Calculated properties

formula  space group  case  functional  remark  result
Na2Sn(OH)6  R-3  holes  r2SCAN + SOC  The holes are so heavy that they may hop rather than move in bands, which the calculation assumes  Seebeck coefficient at 300 K and a carrier concentration of 1e+18 cm⁻³ 804 μV/K; Seebeck coefficient at 300 K and a carrier concentration of 1e+19 cm⁻³ 606 μV/K; Seebeck coefficient at 300 K and a carrier concentration of 1e+20 cm⁻³ 407 μV/K; Seebeck coefficient at 300 K and a carrier concentration of 1e+21 cm⁻³ 205 μV/K
Ge3Sb2O9  P6_3/m, no. 176  hole-type charge carriers  r2SCAN + SOC  -  Seebeck coefficient at 300 K and a carrier concentration of 1e+18 cm⁻³ 554 μV/K; Seebeck coefficient at 300 K and a carrier concentration of 1e+19 cm⁻³ 357 μV/K; Seebeck coefficient at 300 K and a carrier concentration of 1e+20 cm⁻³ 173 μV/K; Seebeck coefficient at 300 K and a carrier concentration of 1e+21 cm⁻³ 55 μV/K
B1 aluminum nitride  -  free carriers (electrons)  r2SCAN + SOC  -  Seebeck coefficient at 300 K and a carrier concentration of 1e+18 cm⁻³ -474 μV/K; Seebeck coefficient at 300 K and a carrier concentration of 1e+19 cm⁻³ -280 μV/K; Seebeck coefficient at 300 K and a carrier concentration of 1e+20 cm⁻³ -112 μV/K; Seebeck coefficient at 300 K and a carrier concentration of 1e+21 cm⁻³ -34 μV/K
NaBa4CuO4(CO3)2  I-42m  electrons  r2SCAN + SOC  -  Seebeck coefficient at 300 K and a carrier concentration of 1e+18 cm⁻³ -587 μV/K; Seebeck coefficient at 300 K and a carrier concentration of 1e+19 cm⁻³ -389 μV/K; Seebeck coefficient at 300 K and a carrier concentration of 1e+20 cm⁻³ -191 μV/K; Seebeck coefficient at 300 K and a carrier concentration of 1e+21 cm⁻³ -34 μV/K
Na5H7Se4O18  P-1, no. 2  free carriers (electrons)  r2SCAN + SOC  -  Seebeck coefficient at 300 K and a carrier concentration of 1e+18 cm⁻³ -427 μV/K; Seebeck coefficient at 300 K and a carrier concentration of 1e+19 cm⁻³ -235 μV/K; Seebeck coefficient at 300 K and a carrier concentration of 1e+20 cm⁻³ -81 μV/K
Sc2CaSe4  P2/m, no. 10  free carriers (electrons)  HSE06 + SOC  -  Seebeck coefficient at 300 K and a carrier concentration of 1e+18 cm⁻³ -451 μV/K; Seebeck coefficient at 300 K and a carrier concentration of 1e+19 cm⁻³ -259 μV/K; Seebeck coefficient at 300 K and a carrier concentration of 1e+20 cm⁻³ -108 μV/K; Seebeck coefficient at 300 K and a carrier concentration of 1e+21 cm⁻³ -36 μV/K
SnZrF6  Fm-3m, no. 225  free carriers (electrons)  HSE06 + SOC  -  Seebeck coefficient at 300 K and a carrier concentration of 1e+18 cm⁻³ -626 μV/K; Seebeck coefficient at 300 K and a carrier concentration of 1e+19 cm⁻³ -428 μV/K; Seebeck coefficient at 300 K and a carrier concentration of 1e+20 cm⁻³ -237 μV/K; Seebeck coefficient at 300 K and a carrier concentration of 1e+21 cm⁻³ -86 μV/K
In4B6O15  R3, no. 146  hole-type charge carriers  HSE06 + SOC  -  Seebeck coefficient at 300 K and a carrier concentration of 1e+18 cm⁻³ 685 μV/K; Seebeck coefficient at 300 K and a carrier concentration of 1e+19 cm⁻³ 487 μV/K; Seebeck coefficient at 300 K and a carrier concentration of 1e+20 cm⁻³ 290 μV/K; Seebeck coefficient at 300 K and a carrier concentration of 1e+21 cm⁻³ 99 μV/K
Sn2Zn2Sb3P  C2, no. 5  free carriers (electrons)  HSE06 + SOC  -  Seebeck coefficient at 300 K and a carrier concentration of 1e+18 cm⁻³ -330 μV/K; Seebeck coefficient at 300 K and a carrier concentration of 1e+19 cm⁻³ -155 μV/K; Seebeck coefficient at 300 K and a carrier concentration of 1e+20 cm⁻³ -59 μV/K
La2OC2N4  C2/c, no. 15  free carriers (electrons)  HSE06 + SOC  -  Seebeck coefficient at 300 K and a carrier concentration of 1e+18 cm⁻³ -583 μV/K; Seebeck coefficient at 300 K and a carrier concentration of 1e+19 cm⁻³ -385 μV/K; Seebeck coefficient at 300 K and a carrier concentration of 1e+20 cm⁻³ -199 μV/K; Seebeck coefficient at 300 K and a carrier concentration of 1e+21 cm⁻³ -68 μV/K
Ba4Se3S  R-3m, no. 166  hole-type charge carriers  r2SCAN + SOC  -  Seebeck coefficient at 300 K and a carrier concentration of 1e+18 cm⁻³ 538 μV/K; Seebeck coefficient at 300 K and a carrier concentration of 1e+19 cm⁻³ 343 μV/K; Seebeck coefficient at 300 K and a carrier concentration of 1e+20 cm⁻³ 167 μV/K; Seebeck coefficient at 300 K and a carrier concentration of 1e+21 cm⁻³ 82 μV/K
Ni3Cs2S4  P6_3/mmc, no. 194  free carriers (electrons)  r2SCAN + SOC  The undoped crystal's own electrons and holes change the coefficient by 10 μV/K or more up to 10¹⁸ per cm³ at 900 K, and the second set's often at heavier doping and lower temperature too. Those values hang on the gap, and on giving electrons and holes the same relaxation time. r2SCAN usually makes a gap too narrow. HSE06 gives these bands a gap of 2.37 eV  Seebeck coefficient at 300 K and a carrier concentration of 1e+18 cm⁻³ -696 μV/K; Seebeck coefficient at 300 K and a carrier concentration of 1e+19 cm⁻³ -497 μV/K; Seebeck coefficient at 300 K and a carrier concentration of 1e+20 cm⁻³ -300 μV/K; Seebeck coefficient at 300 K and a carrier concentration of 1e+21 cm⁻³ -110 μV/K